DFT results

Within r2SCAN meta-GGA, AlZn4Au3Ba2 (P-4m2, #115) is found to have a colour CIELAB (L*) of 84, a colour CIELAB (a*) of 1, a colour CIELAB (b*) of 3 and a colour CIELAB (C*) of 3. Within r2SCAN meta-GGA, Pd5CrTe (P4/mmm, #123) is found to have a bulk modulus of 142 GPa. ZrAuGe (Pnma) was studied in r2SCAN meta-GGA, where its absorption of a small sphere in water (400 to 700 nm) equals 12 μm²/μm³ and its absorption of a small sphere in water (700 to 1350 nm) equals 4.7 μm²/μm³. Within r2SCAN+U, TlSr2MnO5 (P4/mmm) is found to have a field gradient Vzz (Tl) of -49.3 ×10²¹ V/m², a field gradient's asymmetry (Tl) of 0.00, a field gradient Vzz (Sr) of -4.85 ×10²¹ V/m², a field gradient's asymmetry (Sr) of 0.00, a quadrupole coupling size (Sr) of 35.8 MHz and a highest NQR line (Sr) of 5.97 MHz. Zr3YC2S2 (P3m1, #156) was studied in r2SCAN meta-GGA, where its interband ε2 (3 eV) equals 9.9 and its interband ε2 (5 eV) equals 7.4. W2GdLiO8 (P-1, #2) was studied in r2SCAN meta-GGA, where its magnetisation equals 0.54 T. Within r2SCAN+U, Zn2MnSiO4(OH)2 (P21/c) is found to have an elastic constant (C11) of 111 GPa, an elastic constant (C12) of 61.3 GPa, an elastic constant (C13) of 53.5 GPa, an elastic constant (C22) of 177 GPa, an elastic constant (C23) of 77.8 GPa and an elastic constant (C33) of 134 GPa. Within r2SCAN+rVV10, Y8Sb3PTe4 (R-3m) is found to have a states at the Fermi level of 0.44 per eV per atom.